DFT results

- HfNiH3 in Cmcm, no. 63: r²SCAN energy cost of H2 loss 0.52 eV per molecule, mass of H2 liberated in step 1 per unit mass of starting material 0.70 %
- Sr3Fe2B4C4AsP in Aea2, no. 41: r²SCAN signed distance to the hull of all other phases (positive above) 68 meV/atom, DOS at EF 0.05 per eV per atom